We ran PBEsol on a single Mo adatom on Hf(0001) (remark: functionals disagree on its spin) and found that its distance to the nearest Hf atom (at its lowest site) is 2.53 Å, its height above the clean surface's outermost atom (at its lowest site) is 1.70 Å and its magnitude of its Hirshfeld spin moment (at its lowest site) is 0.00 μB.
We ran HSE06 on a Ni_Al center in YAl3N4 (space group #8) (ordered alloy, Wyckoff position 2a, coordinated by 4 N at an average distance of 1.96 Å) (remark: the carriers may be the host's own; a charge may not be stable; this method missed its lab check) and found that its highest stable charge is 4 e.